amorphous SiO$_{2}$ surface carrying 4.1 × 10¹⁴ OH/cm², gain peak (mostly the O-H stretch of hydrogen-bonded OH bonded to Si) in the infrared difference spectrum (after less before, reacting groups only, field normal to the surface, 20 cm-1 line width) of the step O-H* + SiH3(NiPr2) → O-SiH3* + HNiPr2, supercell cross-section 1.5 nm² / r²SCAN+rVV10 (remark: not checked against measurements; one small patch, and a learned potential made the glass; the product may have lower forms) / integrated absorption intensity A gained per cell, as for one IR line of equal height: 13 km/mol
clean Si(001)-2×1, gain peak (mostly the antisymmetric C-H stretch of CH3 bonded to Si) in the infrared difference spectrum (after less before, reacting groups only, field normal to the surface, 20 cm-1 line width) of the step SiH3CH3(g) → SiH2CH3* + H* (at the two atoms of one dimer (bare Si and bare Si)), 2.4 nm² cell / r²SCAN+rVV10 (remark: not checked against measurements; this method's intensities are noisy on Si and Ge, and weak ones by twofold or more; the product may have lower forms) / integrated absorption intensity A gained per cell, as for one IR line of equal height: 4.4 km/mol
β-Si$_{3}$N$_{4}$(0001) (NH$_{2}$: 6.0 nm⁻², NH: 6.0 nm⁻²), gain peak (mostly the N-H stretch of weakly hydrogen-bonded NH bonded to two Si) in the infrared difference spectrum (after less before, reacting groups only, field normal to the surface, 20 cm-1 line width) of the step N-H* + MoF6 → N-MoF5* + HF, supercell cross-section 1.5 nm² / r²SCAN+rVV10 (remark: not checked against measurements; the product may have lower forms) / integrated absorption intensity A gained per cell, as for one IR line of equal height: 18 km/mol
bare monoclinic HfO2(-111), gain peak (mostly the rock of CH3 bonded to N; the 3rd highest in wavenumber of 3 such) in the infrared difference spectrum (after less before, reacting groups only, field normal to the surface, 20 cm-1 line width) of the step SiMe3(NMe2) → SiMe3* + NMe2*, 1.3 nm² cell / r²SCAN+rVV10 (remark: not checked against measurements; the product may have lower forms) / integrated absorption intensity A gained per cell, as for one IR line of equal height: 1.4 km/mol
(NH$_{2}$ + H)/AlN(10$\bar{1}$0) at full coverage (one NH$_{2}$ atop each surface Al, one H atop each surface N), gain peak (mostly the antisymmetric deformation of CH3 bonded to N; the lower in wavenumber of 2 such) in the infrared difference spectrum (after less before, reacting groups only, field normal to the surface, 20 cm-1 line width) of the step N-H* + Hf(NMe2)4 → N-Hf(NMe2)3* + HNMe2, supercell cross-section 0.9 nm² / r²SCAN+rVV10 (remark: not checked against measurements; noisy force constants; the product may have lower forms) / integrated absorption intensity A gained per cell, as for one IR line of equal height: 5.3 km/mol
α-Al$_{2}$O$_{3}$(0001) surface without adsorbates, gain peak (mostly the C-H stretch of CH3 bonded to N; the highest in wavenumber of 3 such) in the infrared difference spectrum (after less before, reacting groups only, field normal to the surface, 20 cm-1 line width) of the step SiMe3(NMe2) → SiMe3* + NMe2*, supercell cross-section 1.4 nm² / r²SCAN+rVV10 (remark: not checked against measurements; the product may have lower forms) / integrated absorption intensity A gained per cell, as for one IR line of equal height: 13 km/mol